* MnRuAs (space group P-62m): r2SCAN density 8.66 g/cc, energy of cohesion 4.52 eV atom⁻¹, Fermi-level density of states 0.201 per eV per atom